According to r2SCAN+rVV10//rev-vdW-DF2, the reaction dmbd* → CH3C(CH)C(CH2)CH3* + H* on Ru(0001) (dmbd: 2,3-dimethylbutadiene) (remark: the same calculation in rev-vdW-DF2 missed its lab check) has an activation barrier relative to the adsorbed reactant of 0.22 eV and a transition-state energy referenced to the vapour-phase reactant of -2.73 eV.
According to r2SCAN+rVV10//rev-vdW-DF2, surface decomposition of CH$_{3}$O* to CH$_{3}$* + O* on the Al termination of Al$_{3}$Ti(110) (remark: the same calculation in rev-vdW-DF2 missed its lab check; may include the slab's own magnetism) has an activation barrier relative to the adsorbed reactant of 0.92 eV.
According to optB88-vdW//rev-vdW-DF2, the surface reaction Ti(C$_{6}$H$_{6}$)(NH$_{3}$)_ads → Ti(NH$_{3}$)_ads + C$_{6}$H$_{6}$_ads at the N/Ti-terminated (100) surface of TiN (remark: the same calculation in rev-vdW-DF2 missed its lab check) has an activation barrier relative to the adsorbed reactant of 1.53 eV.
According to r2SCAN+rVV10//rev-vdW-DF2, the reaction MoI2* → MoI* + I* on Mo(110) precovered with 6.2 O per nm² (1.12 nm² cell) (remark: the same calculation in rev-vdW-DF2 missed its lab check on clean surfaces' barriers; the layer rearranges into a higher form than its reference, and a lower one may exist) has an activation barrier relative to the adsorbed reactant of 0.51 eV, a reverse barrier referenced to the products adsorbed separately of 0.13 eV and a change in apparent activation energy relative to the clean surface, both measured from the gas phase of 1.33 eV.
According to r2SCAN+rVV10//rev-vdW-DF2, the formation of Al(CH$_{3}$CH(CH$_{2}$)CH$_{3}$)2* and CH$_{3}$CH(CH$_{2}$)CH$_{3}$* from Al(CH$_{3}$CH(CH$_{2}$)CH$_{3}$)3* on the Al$_{3}$Sc(111) slab with both Al and Sc in the terminating layer (remark: the same calculation in rev-vdW-DF2 missed its lab check) has an activation barrier relative to the adsorbed reactant of 0.24 eV and a transition-state energy referenced to the vapour-phase reactant of -1.35 eV.
At the RPBE//rev-vdW-DF2 level, the reaction Al(N(CH3)2)2Cl* → Al(N(CH3)2)Cl* + N(CH3)2* on Al-terminated Al3Ta(110) shows an activation barrier relative to the adsorbed reactant of 0.96 eV and a transition-state energy referenced to the vapour-phase reactant of -0.60 eV.
At the rev-vdW-DF2 level, the reaction CH2CHCHCHCHCH* → CH2CHCHCCHCH* + H* on Cu(111) (remark: this method missed its lab check) shows an activation barrier relative to the adsorbed reactant of 1.18 eV.
According to RPBE//rev-vdW-DF2, the CH$_{3}$NH(a) → CH$_{2}$NH(a) + H(a) step on the C49-TiSi$_{2}$(021) slab terminated by Si (bulk cell with a < c < b) has an activation barrier relative to the adsorbed reactant of 1.68 eV.